compound, case, functional, d(Ge–H) of the new bond in the product [Å]
H/Ge(111) at a coverage of one H on every top-layer Ge atom, "etch step (*Ge)GeH3 → *GeH + GeH2(g) (GeH2 leaving), 1.25 nm² cell", r2SCAN+rVV10, 1.54